## hexagonal La2O3 (space group P-3m1), Ti on La's site, charge +2, spin 1/2, about Cs symmetry, nucleus: O with 5 La at 2.67 to 2.81 Å and 4 O at 2.96 to 2.97 Å, with the most spin
HSE results
p-orbital spin population in the atom's PAW sphere: 0.695 electrons

## alpha-quartz silicon dioxide, Si-site Hf adjacent to Si-site Sn, charge +1, spin 1/2, about C1 symmetry, nucleus: O with 1 Sn at 2.01 Å and 1 Hf at 2.28 Å, with the most spin
HSE results
p-orbital spin population in the atom's PAW sphere: 0.729 electrons

## corundum (aluminium oxide), Al-site Mg adjacent to Al-site Zr, charge +1, spin 1/2, about C1 symmetry, nucleus: O with 3 Al at 1.84 to 2.02 Å and 1 Mg at 2.37 Å, with the most spin
HSE results
p-orbital spin population in the atom's PAW sphere: 0.508 electrons

## wurtzite gallium(III) nitride (space group P63mc), Ga-site Be adjacent to Ga-site Be, charge -1, spin 1/2, about Cs symmetry, nucleus: N with 1 Be at 1.83 Å and 3 Ga at 1.93 Å, 2.76 Å from the atom with the most spin
HSE results
p-orbital spin population in the atom's PAW sphere: 0.042 electrons

## ordered Hf0.5Zr0.5O2 (space group Pc), Hf-site W adjacent to H in an interstitial position, polar orthorhombic phase, Hf and Zr in alternate (001) planes, charge -2, spin 1/2, about C1 symmetry, nucleus: O with 2 Zr at 2.03 to 2.15 Å and 1 Hf at 2.12 Å, 3.25 Å from the atom with the most spin
HSE results
p-orbital spin population in the atom's PAW sphere: 0.006 electrons

## monoclinic zirconium oxide, Zr-site Sn, charge -1, spin 1/2, about C1 symmetry, nucleus: O with 3 Zr at 2.12 to 2.21 Å, 2.53 Å from the atom with the most spin
HSE results
remark: this charge is never the stable one
p-orbital spin population in the atom's PAW sphere: 0.024 electrons

## boron nitride (BN) (space group F-43m), B-site C adjacent to N-site O, charge -1, spin 1/2, about Cs symmetry, nucleus: O with 3 B at 1.46 to 1.52 Å, part of the defect, 2.1 Å from the atom with the most spin
HSE results
p-orbital spin population in the atom's PAW sphere: 0.043 electrons

## rutile GeO2 (space group P42/mnm), N on O's site next to a vacancy of O, charge 0, spin 1/2, about C2v symmetry, nucleus: N with 3 Ge at 1.80 to 1.88 Å, part of the defect, 4.37 Å from the atom with the most spin
HSE results
remark: this charge is never the stable one
p-orbital spin population in the atom's PAW sphere: 0.043 electrons

## monoclinic HfO2 (space group P21/c), Be on Hf's site, charge -1, spin 1/2, about C1 symmetry, nucleus: O with 3 Hf at 2.05 to 2.10 Å, 2.83 Å from the atom with the most spin
HSE results
remark: this charge is never the stable one
p-orbital spin population in the atom's PAW sphere: 0.010 electrons

## magnesia (MgO) (space group Fm-3m), Mg-site B adjacent to O-site N, charge -1, spin 1/2, about Cs symmetry, nucleus: O with 6 Mg at 2.02 to 2.12 Å, 4.02 Å from the atom with the most spin
HSE results
remark: this charge is never the stable one
p-orbital spin population in the atom's PAW sphere: 0.002 electrons

## bixbyite In2O3 (space group Ia-3), Pd on In's site, charge 0, spin 1/2, on the In site with 6 O at a mean 2.18 Å, about Ci symmetry, nucleus: O with 1 Pd at 2.06 Å and 3 In at 2.18 to 2.24 Å, 2.06 Å from the atom with the most spin, mean of 2 alike
HSE results
p-orbital spin population in the atom's PAW sphere: 0.011 electrons

## hafnon (hafnium orthosilicate), Si-site Al adjacent to Hf-site Ti, charge +2, spin 3/2, about C1 symmetry, nucleus: O with 1 Si at 1.66 Å and 1 Hf at 2.11 Å, 3.49 Å from the atom with the most spin
HSE results
p-orbital spin population in the atom's PAW sphere: 0.530 electrons

## 2H-aluminum nitride, Al-site Ag, charge 0, spin 1, about C1 symmetry, nucleus: N with 3 Al at 1.87 to 1.89 Å and 1 Ag at 2.17 Å, with the most spin
HSE results
p-orbital spin population in the atom's PAW sphere: 0.318 electrons

## beta-silicon nitride, Si-site Hf adjacent to Si-site P, charge 0, spin 1/2, about C1 symmetry, nucleus: N with 3 Si at 1.73 to 1.76 Å, 3.17 Å from the atom with the most spin
HSE results
remark: this charge is never the stable one
p-orbital spin population in the atom's PAW sphere: 0.026 electrons

## rutile titania (space group P42/mnm), Ti-site vanadium, charge -1, spin 1, about D2h symmetry, nucleus: O with 2 Ti at 1.89 to 1.92 Å and 1 V at 2.01 Å, 2.01 Å from the atom with the most spin, mean of 4 alike
HSE results
p-orbital spin population in the atom's PAW sphere: -0.003 electrons

## beta-Ga2O3 (space group C2/m), Ca on Ga's site next to Li on Ga's site, charge 0, spin 1/2, on the Ga site with 4 O at a mean 1.84 Å and the Ga site with 6 O at a mean 2.00 Å, about C1 symmetry, nucleus: O with 1 O at 1.31 Å, 1 Li at 1.92 Å and 1 Ga at 2.00 Å, 1.31 Å from the atom with the most spin
HSE results
p-orbital spin population in the atom's PAW sphere: 0.350 electrons